{"compound": "Cr16Si2Al9", "space_group": "Fmm2", "system": "far pair", "method": "PBEsol", "density of states within about 0.4 eV of the Fermi level [states/eV per atom]": 0.795, "interaction energy of the pair (negative for attraction) [eV]": 0.091}
{"compound": "triclinic Pd3Cu7", "space_group": "P-1, triclinic", "system": "Ni-for-Pd substitution (next to 12 Cu), on 1 of 9 sublattice sites", "method": "r2SCAN", "substitution energy [eV]": 0.67}